Simulation summary

crystal; theory; remark; result
amorphous Ge43Si21S36; r²SCAN with HSE06's shift; "a learned potential made the glass; this method failed a lab check: Tauc gap, between like materials"; calculated Tauc band gap 0.974 eV
a-Al2O3–SrO (65.3 mol% Al2O3, 34.7 mol% SrO); r²SCAN with HSE06's shift; a learned potential made the glass; "calculated Tauc band gap 5.250 eV; index of refraction (n) for 633 nm light 1.666"
amorphous Al0.85Si0.15O1.575; r²SCAN with HSE06's shift; a learned potential made the glass; "calculated Tauc band gap 5.673 eV; index of refraction (n) for 633 nm light 1.659"
amorphous Y90Hf10 oxide; r²SCAN with HSE06's shift; a learned potential made the glass; "calculated Tauc band gap 5.337 eV; index of refraction (n) for 633 nm light 1.996"
a-ZrO2–SrO–Sc2O3 (82.3 mol% ZrO2, 13.5 mol% SrO, 4.2 mol% Sc2O3); r²SCAN with HSE06's shift; a learned potential made the glass; "calculated Tauc band gap 5.180 eV; index of refraction (n) for 633 nm light 2.124"
amorphous Hf0.5La0.5O1.75; r²SCAN with HSE06's shift; a learned potential made the glass; "calculated Tauc band gap 5.408 eV; index of refraction (n) for 633 nm light 2.064"
amorphous In0.49Mg0.28Sn0.17Al0.06O1.445; r²SCAN with HSE06's shift; a learned potential made the glass; "calculated Tauc band gap 2.603 eV; index of refraction (n) for 633 nm light 1.983"
amorphous In0.07Ge0.23Se0.3S0.4; r²SCAN with HSE06's shift; "a learned potential made the glass; this method failed a lab check: Tauc gap, between like materials"; calculated Tauc band gap 2.048 eV
amorphous Hf0.47Ta0.33Si0.2O2.165; r²SCAN with HSE06's shift; a learned potential made the glass; "calculated Tauc band gap 4.995 eV; index of refraction (n) for 633 nm light 1.953"
amorphous Sn0.72Mg0.15W0.13O1.98; r²SCAN with HSE06's shift; a learned potential made the glass; "calculated Tauc band gap 3.080 eV; index of refraction (n) for 633 nm light 2.016"
amorphous Hf0.73Sr0.22Al0.05O1.755; r²SCAN with HSE06's shift; a learned potential made the glass; "calculated Tauc band gap 5.576 eV; index of refraction (n) for 633 nm light 1.972"
amorphous In0.08Ge0.26Te0.35Se0.31; r²SCAN with HSE06's shift; "a learned potential made the glass; this method failed a lab check: Tauc gap, between like materials"; calculated Tauc band gap 0.864 eV
amorphous Ge0.3Sb0.16Te0.48Se0.06; r²SCAN with HSE06's shift; "a learned potential made the glass; this method failed a lab check: Tauc gap, between like materials"; calculated Tauc band gap 0.593 eV
amorphous Hf0.64Ti0.21Al0.15O1.925; r²SCAN with HSE06's shift; a learned potential made the glass; "calculated Tauc band gap 4.367 eV; index of refraction (n) for 633 nm light 2.106"
amorphous B45Si32Zr23 oxynitride with 20% N; r²SCAN with HSE06's shift; a learned potential made the glass; "calculated Tauc band gap 4.541 eV; index of refraction (n) for 633 nm light 1.784"
amorphous B0.52Si0.48O1.74; r²SCAN with HSE06's shift; a learned potential made the glass; "calculated Tauc band gap 8.072 eV; index of refraction (n) for 633 nm light 1.477"
amorphous Si56Ca35Al9 oxynitride with 15% N; r²SCAN with HSE06's shift; a learned potential made the glass; "calculated Tauc band gap 5.447 eV; index of refraction (n) for 633 nm light 1.682"
amorphous ZrAlOxNy (Zr:Al = 55:45, O:N = 90:10); r²SCAN with HSE06's shift; a learned potential made the glass; "calculated Tauc band gap 4.250 eV; index of refraction (n) for 633 nm light 2.084"
amorphous Zn0.52Si0.3W0.18O1.66; r²SCAN with HSE06's shift; a learned potential made the glass; "calculated Tauc band gap 4.163 eV; index of refraction (n) for 633 nm light 1.800"
amorphous Nb0.63Al0.37O2.13; r²SCAN with HSE06's shift; a learned potential made the glass; "calculated Tauc band gap 4.205 eV; index of refraction (n) for 633 nm light 2.049"
amorphous SiAlOxNy (Si:Al = 58:42, O:N = 51:49); r²SCAN with HSE06's shift; a learned potential made the glass; "calculated Tauc band gap 4.858 eV; index of refraction (n) for 633 nm light 1.811"
amorphous Ga0.26S0.74; r²SCAN with HSE06's shift; "a learned potential made the glass; this method failed a lab check: Tauc gap, between like materials"; calculated Tauc band gap 2.222 eV
amorphous Hf0.63Ta0.37O2.185; r²SCAN with HSE06's shift; a learned potential made the glass; "calculated Tauc band gap 4.712 eV; index of refraction (n) for 633 nm light 2.139"
amorphous Ge0.73Ga0.18Ta0.09O1.955; r²SCAN with HSE06's shift; a learned potential made the glass; "calculated Tauc band gap 4.592 eV; index of refraction (n) for 633 nm light 1.704"
amorphous Ta0.55Al0.34Ba0.11O1.995; r²SCAN with HSE06's shift; a learned potential made the glass; "calculated Tauc band gap 4.898 eV; index of refraction (n) for 633 nm light 1.886"
amorphous Zr0.67Hf0.33Ox; r²SCAN with HSE06's shift; a learned potential made the glass; "calculated Tauc band gap 5.192 eV; index of refraction (n) for 633 nm light 2.173"
amorphous Al0.56Ta0.25Sr0.19O1.655; r²SCAN with HSE06's shift; a learned potential made the glass; "calculated Tauc band gap 5.251 eV; index of refraction (n) for 633 nm light 1.793"
amorphous Ge0.31Se0.33S0.36; r²SCAN with HSE06's shift; "a learned potential made the glass; this method failed a lab check: Tauc gap, between like materials"; calculated Tauc band gap 1.667 eV
amorphous Si0.63Ba0.2B0.17O1.715; r²SCAN with HSE06's shift; a learned potential made the glass; "calculated Tauc band gap 6.484 eV; index of refraction (n) for 633 nm light 1.567"
amorphous Si0.72B0.28O1.86; r²SCAN with HSE06's shift; a learned potential made the glass; "calculated Tauc band gap 8.072 eV; index of refraction (n) for 633 nm light 1.469"
amorphous HfSiZrOxNy (Hf:Si:Zr = 64:20:16, O:N = 88:12); r²SCAN with HSE06's shift; a learned potential made the glass; "calculated Tauc band gap 4.234 eV; index of refraction (n) for 633 nm light 2.091"
amorphous Si0.73Ti0.17B0.1O1.95; r²SCAN with HSE06's shift; a learned potential made the glass; "calculated Tauc band gap 4.905 eV; index of refraction (n) for 633 nm light 1.590"